Computed values

formula  symmetry  system  theory  remark  result
Li6YLuAs4  C2/m  -  r²SCAN+D3(BJ)  -  energy of formation -1.2 eV/atom
Rh2Ta  Cmcm, no. 63  (010) plane strained biaxially by -2.4%  r2SCAN  -  longest distance from Ta to its first shell of neighbours 3.104 Å; strain normal to the (010) plane 2.796 %
YAsTe  P4/nmm  at 4.5 GPa  AM05  -  density of states within about 0.2 eV of the Fermi level 0.332 states/eV per atom
Ag4Br2I5Cl  Cm, no. 8  -  r²SCAN+D3(BJ)  -  energy of formation -0.4 eV/atom
ZrLiRbF6  P312, no. 149  -  PET-MAD-S 1.6 (machine-learned potential)  -  volume 17 Å³/atom
BaCdGa  P63/mmc  on the lattice of BaCdSn  r2SCAN  -  mean distance to the nearest neighbour 3.157 Å; mean distance from the Ga site to its 3 nearest neighbours 2.858 Å
Zn2LaGe2  C2/m, no. 12  -  HSE12s  -  calculated band gap 0.0 eV
AlFrS2  C2/c, no. 15  -  r²SCAN+rVV10  -  hole mass (harmonic mean over directions) 1.930 m_e
cubic YbCsCl3  -  +2.4% uniaxial deformation along [110]  BLYP+D3(BJ)  doubtful  mean electronic relative permittivity 3.207; long-wavelength refractive index (mean over directions) 1.791
La2Ag  P4/mmm, no. 123  -  AM05  -  volume 29 Å³/atom
Mg4SrLa  F-43m, no. 216  -  PBEsol  -  phonon-limited resistivity at 300 K 41 μΩ cm
Cu2AuY3  P4/mmm, no. 123  -  r2SCAN  -  phonon-limited resistivity at 300 K 26 μΩ cm
Au7RhTi4  C2/m, no. 12  -  r2SCAN  -  mean distance from Rh to its 12 nearest neighbours 2.854 Å; mean distance from Au to its 12 nearest neighbours 2.876 Å
HfPb2  Cmcm  -  r2SCAN  -  density 13.11 g/cm³; mean distance to the nearest neighbour 3.098 Å; lattice constant a 4.304 Å; lattice constant b 15.81 Å; lattice constant c 4.416 Å; mean distance from the Pb site to its first shell of neighbours 3.156 Å
alpha-GaAgO2  R-3m, no. 166  +3% strain along [1-100], no Poisson relaxation  PET-OMAD-S+D3(BJ) (machine-learned potential)  -  energy relative to the unstrained cell 7.479 meV/atom; uniaxial stress, positive in tension 6.651 GPa
SnAg2Y2  P2/m, no. 10  -  GAM  doubtful: it relaxed to a cell whose proportions differ from the given one's by over 8%  volume 25 Å³/atom
Al2Na2SSe3  C2, no. 5  lattice fixed to that of Ag2Al2SSe3  r2SCAN  without LO-TO splitting  top optical phonon 451 cm-1
SnInTe  R-3m, no. 166  -  rev-vdW-DF2  doubtful: it includes the strain energy of another functional's geometry  energy of formation -0.2 eV/atom
AlCdNO  Pmc21, no. 26  lattice fixed to that of ZnAlNO  AM05  -  calculated smallest direct gap 2.053 eV
AgCdPO4  I-4, no. 82  -  MACE-MPA-0 (machine-learned potential)  -  volume 17 Å³/atom
SnCu2Br6  R-3, no. 148  -  LDA  -  bulk modulus 22 GPa
Hg2Cd2S3Te  Pm, no. 6  -  PBEsol  -  elastic Debye temperature 164.5 K
HfLi2O3  Cmmm, no. 65  -  SevenNet-0+D3(BJ) (machine-learned potential)  -  volume 10 Å³/atom
Mg4SSe2Te  P-4m2  +1.6% uniaxial strain along [110], other dimensions held  r2SCAN  -  mean distance to the nearest neighbour 2.583 Å; shortest distance from Se to its first shell of neighbours 2.593 Å; longest distance from Se to its first shell of neighbours 2.603 Å